trigonal Fr2RbAt3 (#164); r2SCAN+rVV10; energy above the convex hull: 42 meV/atom; mass density: 5.41 g/cm³; SOC-corrected formation energy: -1.400 eV per atom
orthorhombic LaYRh2In4 (#38); r²SCAN; elastic constant C11: 104 GPa; elastic constant C12: 90.4 GPa; elastic constant C13: 68.4 GPa; elastic constant C22: 128 GPa; elastic constant C23: 61.3 GPa; elastic constant C33: 135 GPa
cubic K2Sn2O3 (#199); r²SCAN; energy separation between the two highest valence bands: 2.07 eV
tetragonal Rb2KTiOF5 (#107); r²SCAN; volume: 17.5 A^3/atom
orthorhombic InSbSe3 (#62); r2SCAN+rVV10; modulus of the antimony nuclear quadrupole coupling e²Qq/h: 238 MHz; highest-frequency Sb NQR line: 71.2 MHz
cubic Sr4Sb6O19 (#197); HSE; computed band gap Eg: 3.43 eV
tetragonal MnAu6 (#123); r²SCAN; elastic constant C11: 147 GPa; elastic constant C12: 122 GPa; elastic constant C13: 110 GPa; elastic constant C33: 159 GPa; elastic constant C44: 39.3 GPa; elastic constant C66: 45.1 GPa
orthorhombic rhodium diantimonide (#58); r²SCAN; interband ε2 averaged over 800–2500 nm: 9.3